Computed values

Calculations on B5BaMg4 (P4/mmm, no. 123) with r²SCAN yield a magnetic moment per atom of 0.00 μ_B/atom. Calculations on InC2N3 (P-1) with optB86b-vdW yield a magnetic moment per atom of 0.00 μ_B/atom. With r²SCAN, we obtain for Cs2O4W (C2, no. 5) a magnetic moment per atom of 0.00 μ_B/atom. With r²SCAN, we obtain for Tc2Zr (Fd-3m, no. 227) a magnetic moment per atom of 0.00 μ_B/atom. With r²SCAN, we obtain for SrHgS2 (C2/m) a magnetic moment per atom of 0.00 μ_B/atom. With r²SCAN, we obtain for Mg3NiPt2Sn3 (I-4m2, no. 119) a magnetic moment per atom of 0.00 μ_B/atom. Calculations on BrRhS (Pmmn, no. 59) with r²SCAN+rVV10 yield a magnetic moment per atom of 0.00 μ_B/atom. Calculations on NaBeSnF7 (P21/c) with r²SCAN+rVV10 yield a magnetic moment per atom of 0.00 μ_B/atom. Calculations on SbPSe3 (P3) with r²SCAN yield a magnetic moment per atom of 0.00 μ_B/atom. Calculations on NaLi4 (R-3m) with r²SCAN yield a magnetic moment per atom of 0.00 μ_B/atom. Calculations on Br4Tl2Zn (Pnma, no. 62) with r²SCAN+rVV10 yield a magnetic moment per atom of 0.00 μ_B/atom. Calculations on ScRu3Si2 (P6/mmm) with r²SCAN+rVV10 yield a magnetic moment per atom of 0.15 μ_B/atom. With HSE06+D3, we obtain for AgSeTl (Pnma, no. 62) a magnetic moment per atom of 0.00 μ_B/atom. With r²SCAN, we obtain for CH (P-3m1, no. 164) a magnetic moment per atom of 0.00 μ_B/atom. Calculations on Cl3K2Tl (C2/m, no. 12) with r²SCAN+rVV10 yield a magnetic moment per atom of 0.00 μ_B/atom. Calculations on 1T-GeI2 with r²SCAN+rVV10 yield a magnetic moment per atom of 0.00 μ_B/atom. Calculations on I2Se2Sn3 (R-3m, no. 166) with optB86b-vdW yield a magnetic moment per atom of 0.00 μ_B/atom. With r²SCAN, we obtain for NaSrBiF6 (Imm2) a magnetic moment per atom of 0.00 μ_B/atom. With r²SCAN, we obtain for NbRhSi (Pnma, no. 62) a magnetic moment per atom of 0.00 μ_B/atom. With r²SCAN+rVV10, we obtain for BiO4Ta (C2/c, no. 15) a magnetic moment per atom of 0.00 μ_B/atom. Calculations on BiCs3 (Fm-3m, no. 225) with r²SCAN yield a magnetic moment per atom of 0.00 μ_B/atom. Calculations on NaLi3H4 (Cmmm) with r²SCANh yield a magnetic moment per atom of 0.00 μ_B/atom. With r²SCAN+rVV10, we obtain for Cl4FInZr (C2/m, no. 12) a magnetic moment per atom of 0.00 μ_B/atom. Calculations on Ca2N (R-3m) with PBEsol yield a magnetic moment per atom of 0.00 μ_B/atom. With r²SCAN+rVV10, we obtain for Cs2InSe2Te2 (P-4m2, no. 115) a magnetic moment per atom of 0.00 μ_B/atom. With PBE, we obtain for ClK4 (P-3m1, no. 164) a magnetic moment per atom of 0.00 μ_B/atom. Calculations on AgAlTe2 (Pmc21, no. 26) with r²SCAN yield a magnetic moment per atom of 0.00 μ_B/atom. With r²SCAN, we obtain for AcAlO3 (Pm-3m) a magnetic moment per atom of 0.00 μ_B/atom. Calculations on AlPtSi (F-43m, no. 216) with r²SCAN yield a magnetic moment per atom of 0.00 μ_B/atom. Calculations on B2SeS (R-3m) with r²SCAN yield a magnetic moment per atom of 0.00 μ_B/atom. With HSE06, we obtain for CdInLiS2 (P3m1, no. 156) a magnetic moment per atom of 0.00 μ_B/atom. Calculations on AtCl6Li (R-3, no. 148) with r²SCAN+rVV10 yield a magnetic moment per atom of 0.00 μ_B/atom.